Computed values

formula; space group; system; theory; remark; E_f [eV]
rhombohedral Pt3 Sr1; R-3m; neutral Pt vacancy defect (site 2 of 3), 36-atom cell, Sr-rich; r²SCAN; -; -0.44
tetragonal Co3 Ge4 Y2 Zn1; P-4m2; neutral Zn antisite on the Y site, 30-atom cell, from the pure elements; PBEsol; -; 3.84
Sn2PtS2Se4; P3m1; neutral S vacancy (next to 3 Sn), 36-atom cell, from the pure elements; HSE06; doubtful: it includes the strain energy of another functional's geometry; 1.49
cubic Ni7 Pd1; Fm-3m; neutral Ni antisite on the Pd site, 32-atom cell, Ni-rich; PET-OMat-S (machine-learned potential); -; 0.04